DFT results

r2SCAN+rVV10 run on tetragonal BaZnSbP in No. 129 finished: hyperbolic bandwidth = 1.02 eV, metric chroma (C*) = 13, L* colour parameter = 60, a* (CIE 1976 L*a*b*) = 12, CIELAB yellow-blue coordinate b* = -5, minimum plasma frequency over polarization directions = 1.21 eV
r2SCAN run on tetragonal dihafnium silicide in No. 140 finished: hyperbolic bandwidth = 0.00 eV, metric chroma (C*) = 3, L* colour parameter = 75, a* (CIE 1976 L*a*b*) = 0.00, CIELAB yellow-blue coordinate b* = 3, minimum plasma frequency over polarization directions = 2.79 eV
r2SCAN run on orthorhombic ThRu in No. 63 finished: hyperbolic bandwidth = 0.00 eV, metric chroma (C*) = 1, L* colour parameter = 81, a* (CIE 1976 L*a*b*) = 0.00, CIELAB yellow-blue coordinate b* = 1, minimum plasma frequency over polarization directions = 2.63 eV
r2SCAN run on orthorhombic SrMg2Pt in No. 63 finished: hyperbolic bandwidth = 0.00 eV, metric chroma (C*) = 6, L* colour parameter = 81, a* (CIE 1976 L*a*b*) = 2, CIELAB yellow-blue coordinate b* = 6, minimum plasma frequency over polarization directions = 3.48 eV
r2SCAN run on tetragonal Pd3Ag5Cd8 in No. 123 finished: hyperbolic bandwidth = 0.00 eV, metric chroma (C*) = 16, L* colour parameter = 85, a* (CIE 1976 L*a*b*) = 12, CIELAB yellow-blue coordinate b* = 11, minimum plasma frequency over polarization directions = 6.65 eV
r2SCAN+rVV10 run on SrAu2 in Imma finished: hyperbolic bandwidth = 0.00 eV, metric chroma (C*) = 7, L* colour parameter = 76, a* (CIE 1976 L*a*b*) = -7, CIELAB yellow-blue coordinate b* = 1, minimum plasma frequency over polarization directions = 3.98 eV
r2SCAN run on cubic CaMgPb2 in No. 225 finished: hyperbolic bandwidth = 0.00 eV, metric chroma (C*) = 26, L* colour parameter = 85, a* (CIE 1976 L*a*b*) = 10, CIELAB yellow-blue coordinate b* = 24, minimum plasma frequency over polarization directions = 7.99 eV
r2SCAN+rVV10 run on hexagonal KZr2Te3 in No. 187 finished: hyperbolic bandwidth = 0.05 eV, metric chroma (C*) = 4, L* colour parameter = 62, a* (CIE 1976 L*a*b*) = 0.00, CIELAB yellow-blue coordinate b* = 4, minimum plasma frequency over polarization directions = 0.66 eV